Crystal, Space group, Case, Theory, Remark, Result
O7STi2, C2/m, -, r²SCAN+rVV10, -, formation energy -2.57 eV per atom
As4CrV3Zr4, Pm, -, DFT-PBEsol, -, formation energy -0.87 eV per atom
Mg3O5Sr2, C2/m, -, DFT-r2SCAN, -, density 4.25 g/cm³; energy above competing phases 123 meV/atom; cohesive energy 5.14 eV/atom
HIrMn3, P-4m2, -, DFT-r2SCAN, -, density 10.33 g/cm³; energy above competing phases 51 meV/atom; cohesive energy 4.07 eV/atom; states at Fermi level 0.37 per eV per atom
Ag2Cu3O6, P-1, -, r²SCAN+DMFT at 600 K, -, "magnetic ions' share of the states at the poorer edge of the gap by DMFT, taken as 0 if there is no gap or a wide band sets it 0.00 %"
O6TiZr2, P2/c, -, r²SCAN+rVV10, -, magnetic moment 0.00 μB per atom
CoCuFeS4Zn, P2, -, r²SCAN+rVV10, -, formation energy -0.62 eV per atom
Cu2Te3, P-3m1, no spin, r²SCAN+rVV10, -, density 7.28 g/cm³; cohesive energy 3.04 eV/atom; states at Fermi level 0.673 per eV per atom
Hf2Fe17, P63/mmc, -, DFT-r2SCAN, -, largest atomic moment 2.86 μB; magnetisation 1.98 T; size of the spin polarisation at Fermi level 42 %; lead of parallel spins over the best other order 143 meV per magnetic atom
AsFeO6Y, P-1, -, r²SCAN+U+rVV10, -, volume 11.2 Å³ per atom
CoMoSe4, Cm, -, r²SCAN+rVV10, -, volume 19.7 Å³ per atom
AlCrCuO4, C2/c, -, r²SCAN+U, -, largest atomic moment 2.39 μB; magnetisation 0.34 T; lead of parallel spins over the best other order -73.9 meV per magnetic atom
CdSnSr, P63mc, -, r²SCAN+rVV10, -, formation energy -0.65 eV per atom
BaCV, P4/nmm, -, DFT-r2SCAN, -, largest atomic moment 0.28 μB; magnetisation 0.00 T; size of the spin polarisation at Fermi level 0.00 %; lead of parallel spins over the best other order -35 meV per magnetic atom
Li2NiP4O12, Pnma, -, DFT-HSE06, the magnetic order is undecided, largest atomic moment 1.76 μB; magnetisation 0.00 T; lead of parallel spins over the best other order 0.0 meV per magnetic atom
As2CCa5, Pbam, -, DFT-r2SCAN, -, computed least direct gap 1.03 eV